Simulation summary

compound  case  theory  remark  mixing enthalpy ΔH_mix with respect to ScSbSe2Te and ScSbS2Te in the same 2D structure [meV/atom]
Sc2Sb2Se3STe2  sheet  DFT (LDA)  doubtful: it includes the strain energy of another functional's geometry  -16.18